formula	system	theory	remark	result
individual O atom on the (111) surface of Al	-	r2SCAN+rVV10 in VASP	this method missed its lab check on barriers	hopping diffusion barrier in the easiest direction 0.897 eV
surface reaction Mo(CH2CHCH2)* + H* = Mo* + CH3CHCH2* on the (321) facet of Mo	-	RPBE//rev-vdW-DF2	the saddle is only one stage's, and another may be higher; DFT didn't follow the whole path	activation barrier from the separately adsorbed reactants 1.24 eV
α-cristobalite SiO2 cut along the (101) plane and hydroxylated to 4.9 Q³ Si–OH groups per nm²	etch step (*O)Si(CH3)3 + HCl(g) → *OH + SiCl(CH3)3(g) (HCl breaking the last Si-O back bond), 1.63 nm² cell	r2SCAN+rVV10	-	Si-Cl distance at the transition state (a bond that the reaction forms) 2.53 Å; O-H distance at the transition state (a bond that the reaction forms) 0.98 Å; Cl-H distance at the transition state (a bond that the reaction breaks) 2.15 Å; Si-O distance at the transition state (a bond that the reaction breaks) 2.21 Å
gaseous N2⁺	doublet, cation of: nitrogen	ωB97X-D3(BJ)	-	N-N distance 1.104 Å
Sr-doped tetragonal (P42/nmc) HfO2 with Sr on 9.38% of cation sites and compensating vacancies on 4.69% of O sites	stress-free, one quasi-random Hf29Sr3O61 cell	DFT-PBEsol	not checked against measurements; the tetragonal cell is distorted, and is tetragonal only on average	shortest edge of the pseudocubic cell 5.097 Å; middle edge of the pseudocubic cell 5.122 Å; longest edge of the pseudocubic cell 5.150 Å
F on O's site in amorphous In-Ga-Zn oxide (In:Ga:Zn = 2:1:2)	charge +1, as a fluoride ion, with F bonded to In at 2.15 Å, Zn at 2.21 Å, In at 2.32 Å, In at 2.58 Å	DFT (r2SCAN)	a learned potential made the glass	highest harmonic wavenumber of the defect's atoms, with the host held 363 cm-1; Bader charge of that F -0.81 e
amorphous In2O3 with an O vacancy	180-atom sample no. 2	HISS + transition-state theory with r2SCAN prefactors	a learned potential made the glass; not checked against measurements; corrected for the glass's own relaxation	activation energy of the defect's diffusivity (charge +2, 100 to 400 °C) 1.01 eV; log10 of the diffusivity's Arrhenius prefactor in cm²/s (charge +2, 100 to 400 °C) -1.4
wurtzite AlN with B on 8.33% of the cation sites	(0001) film at +3% biaxial strain, one quasi-random Al44B4N48 cell	r2SCAN+rVV10	not checked against measurements	lattice constant a 3.153 Å; lattice constant c 4.816 Å
excess chlorine atom in a-Ta36Si14N50	in one cell, at the highest saddle of the easiest endless path, with nearby atoms Si 2.12, N 2.29, Ta 2.45, Ta 2.85, Ta 3.09 Å away	DFT (r2SCAN)	a learned potential made the glass	Bader charge of Cl -0.76 e; rough partial volume of Cl 19.1 Å³; change in the cell's magnetic moment on adding Cl 0.64 μB; largest displacement of a host atom (one of N) 1.12 Å
gas-phase reaction Ta(nBu)Cl4 → TaHCl4 + C4H8	C4H8: 1-butene	PBE0-D3(BJ)	not checked against measurements; the saddle lies below the separated products	activation enthalpy at 298 K (one step) 92.0 kJ/mol; activation entropy at 298 K and 1 bar (one step) -12 J/(mol K)
dissociative ionization of gas-phase BiI2 by electron impact to give BiI⁺ + I + 2e⁻	-	ωB97M-V//ωB97X-D3(BJ)	not checked against measurements	thermochemical threshold energy at 0 K 9.46 eV
CH2C(CH)O* + O* → CH2C(C)O* + OH* step on the (111) surface of Pt	-	harmonic transition-state theory on r2SCAN+rVV10//rev-vdW-DF2	the same calculation in rev-vdW-DF2 missed its lab check on barriers	log10 of the forward rate constant in s⁻¹ (200 °C, per site at unit coverages) -1.9; log10 of the forward rate constant in s⁻¹ (300 °C, per site at unit coverages) 0.8; log10 of the forward rate constant in s⁻¹ (400 °C, per site at unit coverages) 2.6; log10 of the backward rate constant in s⁻¹ (300 °C, per site at unit coverages) 0.2
the gas-phase dissociation LaCl3 → LaCl2 + Cl	-	B2GP-PLYP-D3(BJ)//ωB97X-D3(BJ)	not checked against measurements	bond dissociation energy at 0 K 5.23 eV
gas-phase dissociative ionization e⁻ + Pd(allyl)H → Pd(allyl)⁺ + H + 2 e⁻	-	CCSD(T)//ωB97X-D3(BJ)	not checked against measurements	thermochemical threshold energy at 0 K 9.12 eV
a-InGaZnO4 with OH coverage of 6.9 nm⁻²	surface O atom (bonded to Cl of the adsorbate; accepting an H bond from O; 1.5 Å above the adsorbate-free surface's top heavy atom) beside reacted ClF3 (split into ClF2O (with O from the slab, on In) and F (on In)), coverage 0.86 per nm²	r2SCAN ΔSCF on r2SCAN+rVV10 geometries	its lab check passed, but had no case like this; one small patch, and a learned potential made the glass; the surface is metastable, as it has a lower form; other products may be lower; less sure, as electrons probably drifted into a level that the hole pulls down	core-level O 1s binding energy (from the vacuum level of the adsorbate-free surface, calibrated to one measured line) 537.20 eV; core-level O 1s binding-energy shift (relative to the substrate's own line) 2.65 eV; final-state (screening) part of the O 1s shift (relative to the substrate's own line) 0.95 eV
reaction cod* → cyclo[CCH2CH2CHCHCH2CH2CH]* + H* on Ir(111)	cod: 1,5-cyclooctadiene	RPBE//rev-vdW-DF2	-	activation barrier from the adsorbed reactant 0.22 eV; energy of the transition state relative to the gas-phase reactant 0.27 eV